According to r2SCAN+U, v_O^0 in CrBa2O4 (space group Pnma) (μ_O at the O-rich limit) has a defect formation energy of 5.19 eV. According to r2SCAN+rVV10, Pb3Tl2Cl12 (space group P-3) has a formation energy of -1.16 eV per atom. According to r2SCAN meta-GGA, Zn5LiSiP9 (space group Pnma) has a net magnetic moment μ of 0.00 μB/atom. According to VASP (PBEsol with hybrid band edges), ZnTe (dopant: P, doping density: 10^16.9/cm³, growth: 400 °C at anion share 0.3) has a log10 of the free hole concentration p in cm⁻³ of 16.87 and a log₁₀(compensating charge density/cm⁻³) of 12.16.